At the r²SCAN+rVV10//rev-vdW-DF2 level, the H-transfer step from adsorbed CH<sub>3</sub>NCCH to the Ru(10-11) surface, CH<sub>3</sub>NCCH* → CH<sub>2</sub>NCCH* + H* (remark: the same calculation in rev-vdW-DF2 missed its lab check) shows a forward activation barrier from the adsorbed reactant of 0.73 eV.